Simulation summary

compound, space group, theory, CIE L*, CIELAB red-green coordinate a*, "CIELAB b* (+ yellow, − blue)", C*_ab
Ti6SiAs2, P-62m, DFT-r2SCAN, 77, 11, 10, 15
BaCaAgAu, Amm2, DFT-r2SCAN, 75, 5, -1, 5
Zr5AgSn3, P6_3/mcm, DFT-r2SCAN, 75, 0.00, 6, 6
ScHf7, Immm, DFT-r2SCAN, 80, 1, 2, 2
BaCuBi, P-6m2, r²SCAN+rVV10, 72, 8, 11, 13
Ru2GaGe, Fm-3m, DFT-r2SCAN, 70, -4, -11, 11
Rh4IrIn5, P4/mmm, DFT-r2SCAN, 74, 0.00, 3, 3
SrMg4ZnIn2, R-3m, DFT-r2SCAN, 90, -1, -2, 2